{"formula": "LaAuAl3", "sg": "I4mm", "xc": "r2SCAN", "C_abs/V of a small sphere in water (400–700 nm) [μm²/μm³]": 14, "C_abs/V of a small sphere in water (700–1350 nm) [μm²/μm³]": 4.4}
{"formula": "C10H8Br4Cu2S8", "sg": "P21/c", "xc": "r2SCAN+rVV10", "C_abs/V of a small sphere in water (400–700 nm) [μm²/μm³]": 4.9, "C_abs/V of a small sphere in water (700–1350 nm) [μm²/μm³]": 4.1}
{"formula": "Mg2RhPt", "sg": "P4/mmm", "xc": "r2SCAN", "C_abs/V of a small sphere in water (400–700 nm) [μm²/μm³]": 23, "C_abs/V of a small sphere in water (700–1350 nm) [μm²/μm³]": 4.2}
{"formula": "AgGa3Al", "sg": "P63mc", "xc": "r2SCAN", "C_abs/V of a small sphere in water (400–700 nm) [μm²/μm³]": 3.0, "C_abs/V of a small sphere in water (700–1350 nm) [μm²/μm³]": 0.88}
{"formula": "La2Pd3PtGa4 intermetallic", "sg": "P-4m2", "xc": "r2SCAN", "C_abs/V of a small sphere in water (400–700 nm) [μm²/μm³]": 28, "C_abs/V of a small sphere in water (700–1350 nm) [μm²/μm³]": 5.2}
{"formula": "Mo3Rh5 intermetallic", "sg": "Amm2", "xc": "r2SCAN", "C_abs/V of a small sphere in water (400–700 nm) [μm²/μm³]": 6.6, "C_abs/V of a small sphere in water (700–1350 nm) [μm²/μm³]": 2.7}
{"formula": "cobalt nickel phosphide CoNiP", "sg": "P4/nmm", "xc": "r2SCAN", "C_abs/V of a small sphere in water (400–700 nm) [μm²/μm³]": 15, "C_abs/V of a small sphere in water (700–1350 nm) [μm²/μm³]": 3.8}
{"formula": "palladium aluminum boride Pd8Al2B", "sg": "C2/m", "xc": "r2SCAN", "C_abs/V of a small sphere in water (400–700 nm) [μm²/μm³]": 20, "C_abs/V of a small sphere in water (700–1350 nm) [μm²/μm³]": 5.5}
{"formula": "Mg2Al3Sn intermetallic", "sg": "R-3m", "xc": "r2SCAN", "C_abs/V of a small sphere in water (400–700 nm) [μm²/μm³]": 5.9, "C_abs/V of a small sphere in water (700–1350 nm) [μm²/μm³]": 1.9}
{"formula": "Ca3Cu2Zn9", "sg": "Immm", "xc": "r2SCAN", "C_abs/V of a small sphere in water (400–700 nm) [μm²/μm³]": 20, "C_abs/V of a small sphere in water (700–1350 nm) [μm²/μm³]": 3.2}
{"formula": "Sc3Ag2Au intermetallic", "sg": "P4/mmm", "xc": "r2SCAN", "C_abs/V of a small sphere in water (400–700 nm) [μm²/μm³]": 27, "C_abs/V of a small sphere in water (700–1350 nm) [μm²/μm³]": 10}
{"formula": "lithium terbium germanide LiTbGe", "sg": "P-62m", "xc": "r2SCAN", "C_abs/V of a small sphere in water (400–700 nm) [μm²/μm³]": 12, "C_abs/V of a small sphere in water (700–1350 nm) [μm²/μm³]": 3.2}
{"formula": "yttrium palladium boride Y2Pd6B", "sg": "Fm-3m", "xc": "r2SCAN", "C_abs/V of a small sphere in water (400–700 nm) [μm²/μm³]": 13, "C_abs/V of a small sphere in water (700–1350 nm) [μm²/μm³]": 6.1}
{"formula": "calcium platinum germanide Ca2Pt6Ge", "sg": "C2/m", "xc": "r2SCAN", "C_abs/V of a small sphere in water (400–700 nm) [μm²/μm³]": 17, "C_abs/V of a small sphere in water (700–1350 nm) [μm²/μm³]": 3.7}
{"formula": "Mg2IrPd intermetallic", "sg": "Fm-3m", "xc": "r2SCAN", "C_abs/V of a small sphere in water (400–700 nm) [μm²/μm³]": 22, "C_abs/V of a small sphere in water (700–1350 nm) [μm²/μm³]": 4.5}
{"formula": "BaCu4F12", "sg": "Im-3m", "xc": "r2SCAN", "C_abs/V of a small sphere in water (400–700 nm) [μm²/μm³]": 26, "C_abs/V of a small sphere in water (700–1350 nm) [μm²/μm³]": 21}
{"formula": "tungsten aluminum silicide WAlSi", "sg": "Fdd2", "xc": "r2SCAN", "C_abs/V of a small sphere in water (400–700 nm) [μm²/μm³]": 8.1, "C_abs/V of a small sphere in water (700–1350 nm) [μm²/μm³]": 2.5}
{"formula": "YCo2Ga3 intermetallic", "sg": "P6/mmm", "xc": "r2SCAN", "C_abs/V of a small sphere in water (400–700 nm) [μm²/μm³]": 15, "C_abs/V of a small sphere in water (700–1350 nm) [μm²/μm³]": 5.3}
{"formula": "Sc5FeCu4", "sg": "P4/mmm", "xc": "r2SCAN", "C_abs/V of a small sphere in water (400–700 nm) [μm²/μm³]": 25, "C_abs/V of a small sphere in water (700–1350 nm) [μm²/μm³]": 8.8}
{"formula": "Ca3Hf2TiAs6", "sg": "C2/m", "xc": "r2SCAN", "C_abs/V of a small sphere in water (400–700 nm) [μm²/μm³]": 15, "C_abs/V of a small sphere in water (700–1350 nm) [μm²/μm³]": 5.0}
{"formula": "D019 cerium trialuminide", "xc": "r2SCAN", "C_abs/V of a small sphere in water (400–700 nm) [μm²/μm³]": 14, "C_abs/V of a small sphere in water (700–1350 nm) [μm²/μm³]": 4.0}
{"formula": "SrScMg2 intermetallic", "sg": "P4/mmm", "xc": "r2SCAN", "C_abs/V of a small sphere in water (400–700 nm) [μm²/μm³]": 29, "C_abs/V of a small sphere in water (700–1350 nm) [μm²/μm³]": 8.7}
{"formula": "hafnium zirconium indium carbide HfZr3In2C2", "sg": "P3m1", "xc": "r2SCAN", "C_abs/V of a small sphere in water (400–700 nm) [μm²/μm³]": 15, "C_abs/V of a small sphere in water (700–1350 nm) [μm²/μm³]": 5.4}
{"formula": "MgTiCo2 intermetallic", "sg": "P4/mmm", "xc": "r2SCAN", "C_abs/V of a small sphere in water (400–700 nm) [μm²/μm³]": 12, "C_abs/V of a small sphere in water (700–1350 nm) [μm²/μm³]": 3.6}
{"formula": "yttrium aluminum carbide Y6Al2C", "sg": "Fm-3m", "xc": "r2SCAN", "C_abs/V of a small sphere in water (400–700 nm) [μm²/μm³]": 20, "C_abs/V of a small sphere in water (700–1350 nm) [μm²/μm³]": 5.3}
{"formula": "nitinol", "sg": "Pnma", "xc": "r2SCAN", "C_abs/V of a small sphere in water (400–700 nm) [μm²/μm³]": 11, "C_abs/V of a small sphere in water (700–1350 nm) [μm²/μm³]": 4.3}
{"formula": "gold tin selenide AuSn3Se2", "sg": "I4/mmm", "xc": "r2SCAN+rVV10", "C_abs/V of a small sphere in water (400–700 nm) [μm²/μm³]": 12, "C_abs/V of a small sphere in water (700–1350 nm) [μm²/μm³]": 4.4}
{"formula": "YScNiCu", "sg": "F-43m", "xc": "r2SCAN", "C_abs/V of a small sphere in water (400–700 nm) [μm²/μm³]": 26, "C_abs/V of a small sphere in water (700–1350 nm) [μm²/μm³]": 10}
{"formula": "Sc3GeC", "sg": "Pm-3m", "xc": "r2SCAN", "C_abs/V of a small sphere in water (400–700 nm) [μm²/μm³]": 13, "C_abs/V of a small sphere in water (700–1350 nm) [μm²/μm³]": 3.8}
{"formula": "Y2TaPt9 intermetallic", "sg": "P4/mmm", "xc": "r2SCAN", "C_abs/V of a small sphere in water (400–700 nm) [μm²/μm³]": 7.5, "C_abs/V of a small sphere in water (700–1350 nm) [μm²/μm³]": 2.4}
{"formula": "La3Ta2As2N4", "sg": "I4/mmm", "xc": "r2SCAN", "C_abs/V of a small sphere in water (400–700 nm) [μm²/μm³]": 9.6, "C_abs/V of a small sphere in water (700–1350 nm) [μm²/μm³]": 1.7}
{"formula": "AcAuGa6 intermetallic", "sg": "P4/mmm", "xc": "r2SCAN", "C_abs/V of a small sphere in water (400–700 nm) [μm²/μm³]": 10, "C_abs/V of a small sphere in water (700–1350 nm) [μm²/μm³]": 4.7}